{"formula": "MgAl2O4 spinel", "sg": "Fd-3m", "case": "B on Mg's site, with the pure elements as reservoirs", "xc": "DFT-HSE06", "remark": "a lower state may be missing; not checked against measurements", "E_form (E_F at midgap) [eV]": 2.59, "defect charge state q (E_F at midgap) [e]": 1, "defect formation energy of the +1 charge state for E_F at the valence band edge [eV]": -1.00, "defect formation energy of the 0 charge state for E_F at the valence band edge [eV]": 5.76, "defect formation energy of the -1 charge state for E_F at the valence band edge [eV]": 12.56}
{"formula": "YAG (Y3Al5O12)", "sg": "Ia-3d", "case": "interstitial Si, with the pure elements as reservoirs", "xc": "DFT-HSE06", "remark": "a lower state may be missing; not checked against measurements", "E_form (E_F at midgap) [eV]": 2.54, "defect charge state q (E_F at midgap) [e]": 4, "defect formation energy of the +4 charge state for E_F at the valence band edge [eV]": -10.05, "defect formation energy of the +2 charge state for E_F at the valence band edge [eV]": -2.57, "defect formation energy of the 0 charge state for E_F at the valence band edge [eV]": 7.77}
{"formula": "zinc-blende ZnSe", "sg": "F-43m", "case": "Al on Zn's site, with the pure elements as reservoirs", "xc": "DFT-HSE06", "remark": "not checked against measurements", "E_form (E_F at midgap) [eV]": -0.36, "defect charge state q (E_F at midgap) [e]": 1, "defect formation energy of the +1 charge state for E_F at the valence band edge [eV]": -1.57}
{"formula": "A-type La2O3", "case": "C replacing La, using elemental reference phases for the atomic chemical potentials", "xc": "DFT-HSE06", "remark": "a hybrid suits this metal reservoir poorly; not checked against measurements", "E_form (E_F at midgap) [eV]": 6.78, "defect charge state q (E_F at midgap) [e]": 1, "defect formation energy of the +1 charge state for E_F at the valence band edge [eV]": 4.14, "defect formation energy of the -1 charge state for E_F at the valence band edge [eV]": 12.14}
{"formula": "ζ-Nb2O5", "case": "Sc replacing Nb, using elemental reference phases for the atomic chemical potentials", "xc": "DFT-HSE06", "remark": "a hybrid suits this metal reservoir poorly; not checked against measurements", "E_form (E_F at midgap) [eV]": 0.73, "defect charge state q (E_F at midgap) [e]": -2, "defect formation energy of the 0 charge state for E_F at the valence band edge [eV]": 2.54, "defect formation energy of the -1 charge state for E_F at the valence band edge [eV]": 3.72, "defect formation energy of the -2 charge state for E_F at the valence band edge [eV]": 4.90}
{"formula": "Al7InN8", "sg": "No. 8", "case": "Pb replacing In, chemically ordered alloy, elemental reservoirs (Δμ_i = 0 for all species)", "xc": "rev-vdW-DF2 with HSE06 band edges", "remark": "not checked against measurements", "E_form (E_F at midgap) [eV]": 2.27, "defect charge state q (E_F at midgap) [e]": 1}
{"formula": "2H-WS2", "sg": "No. 194", "case": "Li interstitial defect, using elemental reference phases for the atomic chemical potentials", "xc": "rev-vdW-DF2 with HSE06 band edges", "remark": "a lower state may be missing; not checked against measurements", "E_form (E_F at midgap) [eV]": -0.77, "defect charge state q (E_F at midgap) [e]": 1}
{"formula": "AlIn3As4", "sg": "No. 215", "case": "Cu replacing Al, chemically ordered alloy, elemental reservoirs (Δμ_i = 0 for all species)", "xc": "r²SCAN+rVV10 with HSE06 band edges", "remark": "not checked against measurements", "E_form (E_F at midgap) [eV]": 2.41, "defect charge state q (E_F at midgap) [e]": -1}
{"formula": "TiZrPb2O6", "sg": "No. 160", "case": "As replacing Zr, using elemental reference phases for the atomic chemical potentials", "xc": "DFT-HSE06", "remark": "a hybrid suits this metal reservoir poorly; not checked against measurements", "E_form (E_F at midgap) [eV]": 7.34, "defect charge state q (E_F at midgap) [e]": 1, "defect formation energy of the +1 charge state for E_F at the valence band edge [eV]": 5.38, "defect formation energy of the -1 charge state for E_F at the valence band edge [eV]": 9.47}
{"formula": "monoclinic As2Se3", "sg": "P21/c", "case": "H on Se's site, on the 4e site with 2 As neighbours at a mean 2.41 Å, with the pure elements as reservoirs", "xc": "r²SCAN+rVV10 with HSE06 band edges", "remark": "not checked against measurements", "E_form (E_F at midgap) [eV]": 1.19, "defect charge state q (E_F at midgap) [e]": 0.00}
{"formula": "tetragonal TiPbO3", "case": "Mg replacing Ti, using elemental reference phases for the atomic chemical potentials", "xc": "rev-vdW-DF2 with HSE06 band edges", "remark": "not checked against measurements", "E_form (E_F at midgap) [eV]": 2.55, "defect charge state q (E_F at midgap) [e]": -2}
{"formula": "HfO2", "sg": "No. 29", "case": "As replacing O, Wyckoff 4a site with 3 Hf + 1 O neighbours, mean distance 2.21 Å, chemical potentials set to the elemental phases", "xc": "rev-vdW-DF2 with HSE06 band edges", "remark": "not checked against measurements", "E_form (E_F at midgap) [eV]": 9.26, "defect charge state q (E_F at midgap) [e]": 1}